Relaxed structures from a DFT study of Sn on C's site at the 30° Shockley partial in C (Fd-3m)

They can include metastable forms and reference structures, such as a clean host or a free molecule. Learned potentials proposed many of the starting structures, and made any amorphous part.

The defect in the dipole's cell (C575Sn, charge -2), relaxed in r2SCAN:
576
Lattice="13.4648 -12.3769 0.6472 12.7765 12.3769 -0.4994 0 0 10.0687" pbc="T T T"
C 7.853 5.911 -0.177
C 10.809 3.849 -0.055
C 16.609 4.39 -0.06
C 12.252 5.908 -0.055
C 16.601 5.919 -0.076
C 9.327 6.42 -0.111
C 18.046 6.442 -0.117
C 9.34 7.965 -0.097
C 10.813 8.486 -0.052
C 9.399 1.781 -0.021
C 13.764 1.801 0.022
C 10.844 2.308 -0.014
C 15.196 2.323 0.005
C 15.17 3.863 -0.032
C 12.262 4.367 -0.042
C 13.706 6.423 -0.048
C 13.716 7.962 -0.038
C 15.167 8.473 -0.044
C 10.848 10.035 -0.01
C 15.193 10.012 -0.011
C 12.332 10.548 0.023
C 8.114 -0.292 0.136
C 12.388 -0.262 0.091
C 16.663 -0.245 0.115
C 9.505 0.237 0.079
C 13.816 0.257 0.076
C 18.023 0.281 0.088
C 8.139 -1.853 0.209
C 16.81 -1.793 0.188
C 18.372 -4.364 0.309
C 6.731 -3.938 0.317
C 6.732 -2.453 0.306
C 5.274 -4.423 0.38
C 19.848 -3.834 0.376
C 19.842 -2.253 0.357
C 3.852 -1.858 0.467
C 21.382 -1.763 0.563
C 3.889 -0.28 0.557
C 2.512 0.252 0.618
C 20.194 0.489 0.729
C 2.633 1.817 0.738
C 25.903 -0.261 0.764
C 21.573 -0.172 0.816
C 24.499 0.266 0.794
C 4.131 2.318 0.802
C 4.16 3.864 0.863
C 21.67 2.432 1.003
C 21.678 3.939 1.022
C 5.641 4.358 0.977
C 7.117 6.444 1.042
C 20.225 1.963 1.085
C 8.604 3.839 1.139
C 18.767 4.451 1.148
C 18.767 5.955 1.133
C 6.026 -0.435 1.201
C 7.182 1.744 1.155
C 8.636 2.293 1.188
C 17.345 2.356 1.241
C 12.997 3.854 1.23
C 17.332 3.894 1.199
C 10.068 4.36 1.179
C 14.442 4.372 1.224
C 10.06 5.905 1.165
C 14.432 5.91 1.21
C 11.524 6.423 1.196
C 15.879 6.426 1.193
C 11.536 7.968 1.209
C 15.885 7.957 1.197
C 13 8.479 1.229
C 18.91 -0.189 1.303
C 11.65 0.251 1.34
C 15.956 0.265 1.344
C 11.587 1.793 1.272
C 15.923 1.816 1.277
C 13.028 2.313 1.267
C 13.038 10.022 1.267
C 14.497 10.537 1.274
C 11.763 -10.535 1.382
C 13.214 -10.023 1.385
C 13.242 -8.48 1.429
C 14.702 -7.972 1.446
C 13.227 -3.859 1.446
C 13.19 -2.319 1.416
C 10.283 -1.815 1.423
C 14.627 -1.801 1.411
C 10.222 -0.272 1.365
C 14.545 -0.255 1.358
C 7.346 0.203 1.353
C 10.35 -7.945 1.475
C 10.351 -6.419 1.486
C 14.71 -6.428 1.467
C 11.798 -5.908 1.464
C 16.173 -5.917 1.498
C 11.784 -4.373 1.456
C 16.163 -4.369 1.49
C 8.882 -3.879 1.501
C 17.626 -3.844 1.528
C 8.857 -2.343 1.469
C 17.593 -2.291 1.485
C 19.063 -1.733 1.515
C 19.114 -6.453 1.619
C 7.448 -5.924 1.573
C 7.445 -4.409 1.564
C 6.007 -1.907 1.552
C 20.589 -4.363 1.681
C 4.553 -3.911 1.662
C 4.571 -2.39 1.673
C 22.074 -3.868 1.785
C 22.103 -2.312 1.833
C 4.742 0.214 1.791
C 23.605 -1.813 1.903
C 1.8 -0.27 1.858
C 0.389 0.258 1.89
C 23.719 -0.247 2.021
C 22.286 0.289 2.083
C 4.867 1.766 2.057
C 22.362 1.861 2.198
C 6.384 2.247 2.302
C 6.383 3.822 2.285
C 20.952 4.432 2.305
C 7.853 5.916 2.336
C 19.517 2.406 2.386
C 19.5 3.925 2.37
C 7.855 4.352 2.355
C 16.603 5.921 2.444
C 9.325 6.427 2.399
C 18.047 6.447 2.405
C 9.337 7.981 2.41
C 9.39 1.779 2.499
C 13.767 1.801 2.543
C 18.103 1.843 2.484
C 10.841 2.305 2.505
C 15.2 2.323 2.525
C 10.808 3.846 2.462
C 15.172 3.863 2.488
C 12.262 4.366 2.476
C 16.612 4.389 2.461
C 12.253 5.907 2.462
C 13.708 6.422 2.469
C 13.719 7.962 2.479
C 10.815 8.487 2.463
C 15.173 8.474 2.473
C 10.855 10.031 2.507
C 15.208 10.015 2.504
C 12.331 10.545 2.537
C 13.924 -10.548 2.625
C 12.393 -0.261 2.613
C 16.735 -0.237 2.597
C 9.465 0.239 2.611
C 13.818 0.256 2.598
C 18.166 0.293 2.557
C 11.042 -10.016 2.667
C 15.392 -10.034 2.651
C 11.066 -8.474 2.709
C 15.425 -8.49 2.704
C 12.518 -7.965 2.699
C 12.525 -6.425 2.716
C 13.979 -5.913 2.72
C 9.612 -4.385 2.748
C 13.966 -4.372 2.714
C 11.051 -3.864 2.715
C 15.419 -3.855 2.726
C 11.02 -2.325 2.684
C 15.383 -2.312 2.69
C 8.116 -1.834 2.732
C 12.452 -1.805 2.662
C 16.831 -1.783 2.697
C 8.022 -0.301 2.664
C 16.898 -7.987 2.754
C 8.175 -6.431 2.806
C 16.909 -6.435 2.774
C 9.623 -5.914 2.759
C 18.379 -5.923 2.839
C 18.377 -4.358 2.824
C 6.712 -3.893 2.84
C 6.699 -2.351 2.828
C 5.27 -4.411 2.902
C 19.852 -3.826 2.889
C 19.854 -2.247 2.871
C 3.888 -1.857 2.981
C 21.385 -1.769 3.088
C 3.999 -0.3 3.061
C 2.568 0.246 3.115
C 2.648 1.812 3.248
C 25.887 -0.262 3.265
C 21.533 -0.213 3.295
C 24.466 0.264 3.294
C 4.137 2.31 3.313
C 4.164 3.861 3.376
C 20.244 0.413 3.538
C 21.666 2.39 3.498
C 21.676 3.913 3.529
C 5.643 4.357 3.491
C 20.243 1.871 3.603
C 18.776 5.933 3.641
C 7.117 6.443 3.556
C 7.159 1.736 3.682
C 8.628 2.287 3.707
C 17.377 2.338 3.748
C 8.6 3.836 3.655
C 12.998 3.854 3.748
C 17.347 3.877 3.71
C 10.067 4.357 3.693
C 14.443 4.371 3.742
C 18.783 4.411 3.653
C 10.06 5.902 3.676
C 14.432 5.909 3.728
C 11.524 6.421 3.711
C 15.878 6.424 3.711
C 11.538 7.965 3.723
C 15.884 7.955 3.717
C 13.003 8.478 3.743
C 18.961 -0.202 3.827
C 16.005 0.266 3.846
C 11.589 1.794 3.788
C 15.947 1.811 3.788
C 13.03 2.313 3.784
C 13.043 10.02 3.779
C 14.502 10.537 3.784
C 11.752 -10.542 3.892
C 13.211 -10.026 3.897
C 13.239 -8.483 3.945
C 13.195 -2.318 3.932
C 10.284 -1.815 3.935
C 14.637 -1.799 3.926
C 10.229 -0.271 3.874
C 14.571 -0.256 3.868
C 7.269 0.201 3.938
C 11.654 0.25 3.851
C 10.346 -7.958 3.99
C 14.701 -7.972 3.962
C 10.35 -6.426 4.002
C 14.71 -6.428 3.983
C 11.797 -5.911 3.981
C 16.174 -5.917 4.014
C 11.784 -4.374 3.973
C 16.165 -4.368 4.005
C 8.882 -3.881 4.013
C 13.229 -3.859 3.963
C 17.629 -3.844 4.043
C 8.859 -2.344 3.981
C 17.602 -2.292 3.998
C 19.068 -1.74 4.027
C 19.115 -6.453 4.133
C 7.45 -5.931 4.078
C 7.445 -4.414 4.07
C 20.591 -4.365 4.194
C 4.549 -3.915 4.186
C 4.561 -2.397 4.211
C 5.982 -1.904 4.164
C 22.077 -3.874 4.297
C 22.111 -2.322 4.345
C 23.617 -1.819 4.418
C 1.814 -0.271 4.353
C 4.663 0.22 4.375
C 0.406 0.257 4.381
C 5.972 -0.433 4.527
C 23.746 -0.255 4.527
C 22.322 0.279 4.529
C 4.845 1.775 4.586
C 22.373 1.849 4.689
C 6.376 2.258 4.822
C 6.379 3.824 4.803
C 20.953 4.422 4.817
C 19.529 2.383 4.915
C 19.508 3.904 4.892
C 7.854 4.351 4.871
C 7.852 5.909 4.85
C 9.329 6.414 4.909
C 18.051 6.43 4.917
C 9.344 7.952 4.915
C 9.399 1.781 5.013
C 18.116 1.83 5.007
C 10.843 2.308 5.021
C 15.209 2.319 5.038
C 10.809 3.849 4.978
C 15.177 3.859 5.002
C 12.262 4.367 4.993
C 16.618 4.381 4.973
C 12.253 5.908 4.98
C 16.606 5.913 4.958
C 13.707 6.422 4.987
C 13.717 7.962 4.997
C 10.819 8.479 4.977
C 15.167 8.473 4.991
C 10.862 10.024 5.022
C 15.194 10.012 5.023
C 12.344 10.543 5.05
C 13.93 -10.549 5.132
C 12.394 -0.262 5.127
C 16.756 -0.243 5.121
C 9.504 0.236 5.114
C 13.828 0.256 5.11
C 18.181 0.281 5.086
C 13.772 1.799 5.056
C 11.047 -10.021 5.179
C 15.396 -10.035 5.163
C 11.067 -8.478 5.224
C 15.426 -8.492 5.218
C 12.519 -7.966 5.215
C 12.525 -6.426 5.232
C 13.979 -5.914 5.236
C 13.967 -4.372 5.229
C 11.05 -3.864 5.231
C 15.42 -3.857 5.242
C 11.018 -2.325 5.2
C 15.387 -2.313 5.205
C 8.139 -1.853 5.244
C 12.454 -1.805 5.178
C 16.837 -1.788 5.213
C 8.114 -0.293 5.171
C 16.898 -7.99 5.269
C 8.175 -6.433 5.319
C 16.908 -6.438 5.289
C 9.622 -5.916 5.274
C 9.61 -4.385 5.264
C 18.375 -4.363 5.339
C 6.732 -2.454 5.341
C 18.378 -5.928 5.355
C 5.276 -4.428 5.415
C 6.732 -3.94 5.352
C 19.851 -3.835 5.404
C 19.856 -2.255 5.384
C 3.852 -1.857 5.502
C 21.399 -1.784 5.589
C 3.89 -0.28 5.591
C 21.596 -0.202 5.735
C 2.514 0.252 5.65
C 25.933 -0.265 5.762
C 24.548 0.256 5.783
C 2.633 1.816 5.771
C 4.13 2.316 5.835
C 4.158 3.861 5.896
C 21.675 2.402 6.01
C 21.678 3.916 6.042
C 5.639 4.354 6.009
C 7.113 6.432 6.071
C 6.026 -0.436 6.237
C 7.181 1.744 6.19
C 20.252 1.879 6.164
C 8.635 2.293 6.222
C 8.604 3.84 6.172
C 17.346 3.876 6.226
C 10.067 4.361 6.212
C 18.783 4.409 6.17
C 10.06 5.905 6.196
C 14.433 5.909 6.243
C 18.776 5.931 6.158
C 11.524 6.422 6.23
C 15.88 6.424 6.225
C 11.537 7.967 6.243
C 15.885 7.957 6.231
C 20.3 0.404 6.297
C 11.589 1.794 6.305
C 15.945 1.81 6.303
C 13.031 2.312 6.299
C 17.373 2.337 6.264
C 12.998 3.854 6.263
C 14.444 4.371 6.256
C 13 8.48 6.264
C 13.04 10.024 6.302
C 14.497 10.538 6.309
C 11.779 -10.542 6.4
C 13.22 -10.023 6.409
C 13.195 -2.318 6.447
C 14.637 -1.8 6.441
C 10.223 -0.273 6.399
C 14.571 -0.256 6.382
C 18.948 -0.211 6.368
C 7.345 0.203 6.388
C 11.652 0.25 6.373
C 16.002 0.264 6.362
C 13.244 -8.481 6.46
C 10.349 -7.955 6.505
C 14.702 -7.973 6.478
C 10.35 -6.425 6.517
C 14.71 -6.43 6.499
C 11.797 -5.911 6.496
C 16.171 -5.921 6.53
C 11.784 -4.375 6.489
C 16.161 -4.373 6.521
C 8.882 -3.882 6.535
C 13.229 -3.859 6.479
C 8.857 -2.345 6.503
C 17.596 -2.304 6.515
C 10.283 -1.816 6.456
C 19.059 -1.768 6.548
C 7.45 -5.935 6.604
C 7.446 -4.416 6.597
C 17.622 -3.857 6.56
C 6.007 -1.907 6.587
C 19.11 -6.462 6.651
C 20.581 -4.389 6.707
C 4.553 -3.913 6.694
C 4.571 -2.39 6.707
C 22.087 -3.917 6.788
C 22.104 -2.401 6.834
C 4.74 0.214 6.827
C 22.55 0.379 6.815
C 23.622 -1.826 6.929
C 1.798 -0.269 6.892
C 0.389 0.26 6.919
C 23.821 -0.247 6.996
C 4.865 1.765 7.092
C 22.431 1.862 7.162
C 6.383 2.246 7.337
C 6.381 3.82 7.32
C 20.953 4.417 7.338
C 19.501 3.916 7.417
C 7.854 4.351 7.39
C 7.851 5.911 7.372
C 9.327 6.421 7.435
C 18.049 6.442 7.431
C 9.341 7.966 7.446
C 9.39 1.78 7.533
C 18.094 1.84 7.528
C 10.841 2.306 7.539
C 19.504 2.396 7.458
C 10.808 3.848 7.496
C 15.174 3.862 7.517
C 12.262 4.366 7.51
C 16.614 4.386 7.488
C 12.252 5.908 7.497
C 16.604 5.918 7.473
C 13.707 6.423 7.503
C 13.718 7.964 7.514
C 10.814 8.486 7.5
C 15.172 8.475 7.507
C 10.854 10.036 7.542
C 15.206 10.017 7.539
C 12.396 -0.262 7.641
C 16.738 -0.243 7.639
C 9.465 0.239 7.644
C 13.824 0.256 7.623
C 18.158 0.296 7.614
C 13.769 1.8 7.571
C 15.204 2.321 7.553
C 12.33 10.549 7.574
C 13.923 -10.548 7.656
C 11.068 -9.996 7.691
C 15.389 -10.035 7.685
C 11.075 -8.466 7.74
C 15.423 -8.494 7.738
C 12.523 -7.959 7.732
C 12.527 -6.423 7.749
C 13.966 -4.372 7.747
C 11.051 -3.865 7.748
C 11.02 -2.326 7.716
C 15.383 -2.315 7.723
C 12.454 -1.806 7.694
C 16.831 -1.791 7.732
C 8.022 -0.301 7.698
C 16.893 -7.994 7.788
C 8.177 -6.439 7.837
C 16.901 -6.447 7.808
C 9.623 -5.919 7.791
C 13.979 -5.912 7.754
C 9.612 -4.387 7.781
C 15.418 -3.858 7.759
C 8.116 -1.834 7.765
C 18.364 -5.944 7.874
C 5.271 -4.414 7.93
C 18.354 -4.397 7.858
C 6.712 -3.895 7.872
C 19.806 -3.89 7.923
C 6.699 -2.352 7.861
C 19.807 -2.358 7.906
C 3.886 -1.857 8.016
C 21.326 -2.092 8.058
C 3.994 -0.3 8.097
Sn 21.299 -0.174 8.174
C 2.56 0.247 8.153
C 25.887 -0.256 8.308
C 24.477 0.279 8.332
C 2.643 1.811 8.284
C 4.134 2.309 8.349
C 4.161 3.858 8.411
C 5.64 4.353 8.527
C 21.659 2.397 8.578
C 21.675 3.915 8.569
C 7.114 6.433 8.597
C 7.159 1.737 8.717
C 8.628 2.287 8.742
C 8.6 3.837 8.691
C 17.336 3.889 8.743
C 10.066 4.36 8.73
C 18.771 4.438 8.686
C 10.059 5.905 8.716
C 18.77 5.947 8.669
C 11.523 6.423 8.748
C 15.878 6.425 8.743
C 15.883 7.955 8.749
C 11.589 1.794 8.821
C 15.929 1.814 8.821
C 20.159 1.972 8.76
C 13.029 2.313 8.816
C 17.352 2.351 8.786
C 12.997 3.854 8.78
C 14.442 4.372 8.773
C 14.432 5.909 8.76
C 11.535 7.968 8.76
C 12.999 8.481 8.78
C 13.037 10.025 8.817
C 14.497 10.539 8.822
C 11.755 -10.53 8.929
C 13.21 -10.022 8.933
C 10.229 -0.271 8.906
C 14.556 -0.256 8.897
C 11.654 0.251 8.882
C 15.975 0.266 8.882
C 13.241 -8.479 8.98
C 10.349 -7.955 9.026
C 14.7 -7.972 8.997
C 10.35 -6.424 9.036
C 14.708 -6.43 9.018
C 11.797 -5.91 9.015
C 16.169 -5.922 9.049
C 11.783 -4.374 9.006
C 16.157 -4.376 9.042
C 8.883 -3.88 9.045
C 13.228 -3.859 8.997
C 8.859 -2.344 9.013
C 13.192 -2.319 8.965
C 17.58 -2.31 9.041
C 10.285 -1.815 8.967
C 14.631 -1.801 8.959
C 18.772 -0.184 8.956
C 7.269 0.201 8.972
C 7.449 -5.929 9.11
C 7.446 -4.413 9.102
C 17.615 -3.86 9.081
C 19.032 -1.768 9.079
C 19.11 -6.462 9.17
C 20.581 -4.388 9.238
C 4.549 -3.915 9.217
C 4.561 -2.397 9.243
C 5.982 -1.904 9.197
C 19.947 0.57 9.293
C 22.081 -3.902 9.354
C 22.094 -2.367 9.381
C 1.803 -0.269 9.398
C 4.662 0.22 9.41
C 0.387 0.261 9.432
C 23.599 -1.81 9.45
C 5.971 -0.433 9.56
C 23.749 -0.224 9.599
C 4.844 1.775 9.621
C 22.425 0.396 9.788
C 22.4 1.903 9.795
C 6.379 3.824 9.839
C 6.376 2.258 9.858
C 19.477 3.987 9.945
C 7.854 4.351 9.909
C 20.948 4.444 9.861
C 19.468 2.52 9.984
C 18.051 1.872 10.06
C 13.922 -10.547 10.173
C 11.058 -9.987 10.23
C 15.391 -10.035 10.201
C 11.018 -2.324 10.234
C 15.373 -2.319 10.244
C 12.451 -1.805 10.212
C 11.076 -8.461 10.264
C 15.425 -8.492 10.254
C 12.523 -7.957 10.252
C 16.897 -7.99 10.305
C 12.527 -6.422 10.268
C 16.907 -6.438 10.326
C 9.623 -5.91 10.309
C 13.978 -5.912 10.272
C 9.611 -4.382 10.298
C 13.964 -4.373 10.266
C 11.05 -3.862 10.266
C 15.414 -3.86 10.279
C 8.176 -6.42 10.356
C 18.377 -5.928 10.393
